{"compound": "2H-molybdenum(IV) sulfide", "space_group": "No. 194", "system": "(F_S + C_S) complex, 2H polytype, at the measured lattice, charge -1, atom: Mo with 1 C at 1.99 Å, 1 F at 2.23 Å and 4 S at 2.39 to 2.40 Å, 2.0 Å from the defect", "method": "r2SCAN ΔSCF", "remark": "such values missed their lab check, which had only other elements", "binding-energy shift of the Mo 3d photoemission peak from its position in the defect-free material [eV]": -0.36, "Mo 3d BE shift due to initial-state effects, relative to the perfect lattice [eV]": -0.37, "core-hole screening component of the molybdenum 3d XPS chemical shift vs. the defect-free crystal [eV]": 0.01}
{"compound": "amorphous Al2O3 between Mo(110) electrodes with 6.2 more O per nm²", "system": "Mo atom (bonded to 1 O at 2.14 Å, 8 Mo at 2.64 to 3.17 Å and 1 Nb at 3.13 Å; bonded to the added Nb; in the electrode's outer plane) at Nb on Al's site (2.1 Å into the amorphous Al2O3 from the electrode's outer plane) in a stack", "method": "LAK ΔSCF on r2SCAN geometries", "remark": "atoms' shifts narrowly missed their lab check; one small model of the interface; the stack has a lower, rebuilt form", "defect-induced shift in the Mo 3d binding energy of the same atom [eV]": -0.11}